DFT results

harmonic transition-state theory on r2SCAN+rVV10//rev-vdW-DF2 predicts that CH3Br* → CH3* + Br* on the N-terminated ε-TaN(10-11) surface (remark: the same calculation in rev-vdW-DF2 missed its lab check on barriers) has a log10 of the forward rate constant in s⁻¹ (200 °C) of 13.0, a log10 of the forward rate constant in s⁻¹ (300 °C) of 13.1, a log10 of the forward rate constant in s⁻¹ (400 °C) of 13.1, a log10 of the backward rate constant in s⁻¹ (300 °C, per site at unit coverages) of -10.6 and a log10 of the reaction probability per collision from the gas (300 °C) of 0.0.
optB88-vdW//rev-vdW-DF2 predicts that PtCl(CO)2* → PtCl(CO)* + CO* on Si-terminated PtSi(011) (b < a < c) (remark: the same calculation in rev-vdW-DF2 missed its lab check; a bond is so stretched that an adsorbate may be little more than its pieces; the barrier may be too low, as DFT didn't follow the whole path) has an activation barrier from the adsorbed reactant of 0.52 eV.
HSE06 on r2SCAN geometries predicts that a Zn atom (bonded to 4 O; to 3 O without the defect; 2.67 Å from the defect) at an O vacancy (charge +2; the missing O was bonded to 1 Ga and 2 Zn; nearest metals Zn at 2.3 Å, Zn at 2.6 Å, Zn at 2.7 Å, Zn at 2.7 Å and Ga at 3.1 Å) in amorphous Ga-Zn-O with Ga:Zn = 1:5 (remark: such values missed their lab check; a learned potential made the glass; includes a lasting rearrangement of the glass) has a quadrupole coupling C_Q of ⁶⁷Zn of 25.5 MHz.
r2SCAN gives Mo on Hf's site in a stack of monoclinic HfO2(010) between Mo(110) electrodes with 5.6 more O per nm² (3.2 Å from the electrode's outer plane at interface 1, in the monoclinic HfO2, at a site bonded to 7 O, 9.4×10¹³ per cm²) (remark: one site in one model) a number of Bader electrons that the electrode gains from the defect of 0.01, a length of the Mo atom's shortest bond, to O of 1.98 Å and a Bader charge of the Mo atom of 2.31 e.
rev-vdW-DF2 predicts that the reaction CNH* → NH* + C* on Si-terminated hexagonal MoSi2(10-11) (remark: this method missed its lab check) has an activation barrier from the adsorbed reactant of 1.43 eV.
HSE06 (partly with r2SCAN force constants) + T-matrix and Boltzmann transport gives Zr on Ga's site in alpha-Ga2O3 in R-3c (charge +1, no free-carrier scattering, 1e20 defects/cm³) (remark: the same calculation in r2SCAN missed its lab check on dopants that give free carriers; the defect's scattering is probably a little low) a mean phonon-defect scattering rate (1.5 THz) of 0.49 ns⁻¹, a mean phonon-defect scattering rate (2 THz) of 1.9 ns⁻¹, a mean phonon-defect scattering rate (3 THz) of 25 ns⁻¹, a mean phonon-defect scattering rate (4 THz) of 70 ns⁻¹, a mean phonon-defect scattering rate (6 THz) of 35 ns⁻¹ and a mean phonon-defect scattering rate (8 THz) of 90 ns⁻¹.
HSE06-D3(BJ)//r2SCAN+rVV10 predicts that the ligand transfer F* + SiHCl(CH3)2 → Cl* + SiHF(CH3)2, which hands Cl to a top Al atom (originally bonded to 5 F) on α-AlF3(01-12) at its fivefold-coordinated site (1.92 nm² cell) (remark: not checked against measurements) has an adsorption energy before reaction (negative if bound) of -1.04 eV and a reaction energy (from the separated reactants to the adsorbed products, before desorption) of -0.85 eV.
r2SCAN+rVV10//rev-vdW-DF2 predicts that the elementary step SiCl* → Cl* + Si* on the (111) surface of NiSi terminated by both Ni and Si (remark: not checked against measurements) has a reaction energy (each species adsorbed separately) of -0.43 eV.
RPBE//r2SCAN+rVV10 gives the reaction Al* + 3 F* + 2 Hhfac(g) → Al vacancy + AlF(hfac)2(g) + 2 HF(g) at a top Al atom (originally bonded to 4 F and 2 O) on amorphous AlOF (in a rebuilt form of the surface, 1.39 nm² cell) (remark: r2SCAN+rVV10 missed its lab check on which materials etch; one site of one small amorphous model) an overall reaction energy per atom removed of 2.58 eV.
HSE06 gives a Si atom (bonded to 1 F at 1.59 Å and 3 C at 1.86 to 1.89 Å; bonded to the added F; 0.8 Å into the 4H-SiC from the interface at the Si face (0001) of 4H-SiC) at a Si dangling bond (backed by three C) with added F (charge 0; 0.1 Å into the 4H-SiC from the interface at the Si face (0001) of 4H-SiC) in a stack of SiO2/4H-SiC structure with polar interfaces (remark: one small model of the interface) an intrinsic-atomic-orbital (IAO) charge of Si (ground state) of 1.34 e.
transition-state theory with Eckart tunneling on ωB97M-V//ωB97X-D3(BJ) predicts that the gas-phase reaction RuCp2 + Si(NH2)4 → Ru(NH2)Cp + Si(NH2)3(cyclo[CHCHCHCHCH]) (second reactant: a molecular model of an amino group; surface modeled: silicon nitride) (remark: not checked against measurements; another of the model's groups binds in the highest saddle, which may lie too low) has a log10 of the rate constant in cm³ molecule⁻¹ s⁻¹ (100 °C, high-pressure limit) of -54.5, a log10 of the rate constant in cm³ molecule⁻¹ s⁻¹ (200 °C, high-pressure limit) of -45.3, a log10 of the rate constant in cm³ molecule⁻¹ s⁻¹ (300 °C, high-pressure limit) of -39.8 and a log10 of the rate constant in cm³ molecule⁻¹ s⁻¹ (400 °C, high-pressure limit) of -36.0.
TASK predicts that nitrogen vacancy near the Al2O3/GaN(0001) interface (1.5 Å into the GaN from interface 1, the Ga face, (0001), of GaN against Al2O3, at a site bonded to 4 Ga) (remark: one site in one model; the defect moves or rebonds away from this site; includes a wider rearrangement of the stack; not converged with the cell's size; the same calculation in HSE06 missed its lab check) has a transition level above valence band of GaN (+3/+1) of 0.99 eV.
r2SCAN+rVV10 gives isolated Hf atom on substrate-free 1T-SnS2 single layer with a cross-layer S vacancy pair on nearest-neighbour top and bottom sites (remark: this method missed its lab check; a lower state that displaces an atom of the sheet isn't counted) a binding energy (at its deepest site, against the free atom, positive if bound) of 7.88 eV, an energy relative to bulk Hf (at its deepest site) of -1.19 eV and an energy relative to an adatom on the pristine sheet (at its deepest site) of -1.28 eV.
scalar-relativistic Hartree-Fock predicts that an isolated neutral W–Re atom pair (lowest electronic state found, relative to the separate atoms) (remark: not checked against measurements) has an interaction energy (1 Å apart) of 274.7 eV.
optB88-vdW//r2SCAN+rVV10 predicts that the reaction N-H* + Hf(NMe2)4 → N-Hf(NMe2)3* + HNMe2 (Hf(NMe2)4 = tetrakis(dimethylamido)hafnium) at a full inhibitor layer of acetylacetone (enol) (bound by Hacac + NH2* → C5H7O2* + NH3; 3.4 per nm²), less one molecule per cell, on amorphous Si3N4 surface with 4.3 NH2 nm⁻² and 4.3 NH nm⁻² (1.16 nm² cell) (remark: not checked against measurements; its edge-sharing tetrahedra may be unusually reactive; one patch of a glass that a learned potential made; the slab has a lower form) has a transition-state energy (relative to the separated reactants) of 0.98 eV, an activation barrier (from the adsorbed state) of 2.20 eV, a shift of the transition-state energy by the inhibitor (inhibited less uninhibited surface, each at its best site) of 1.92 eV, a reaction energy (from the separated reactants to the adsorbed products) of 0.54 eV and a reaction energy (from the separated reactants to the separated products) of 0.55 eV.
ωB97M-V//ωB97X-D3(BJ) gives gaseous SCl3 (name: sulfur trichloride) a S 3p share of the extra electron's orbital in the relaxed anion of 60 %, a Cl 3p share of the extra electron's orbital in the relaxed anion of 40 % and a root-mean-square radius of the extra electron's orbital in the relaxed anion of 1.9 Å.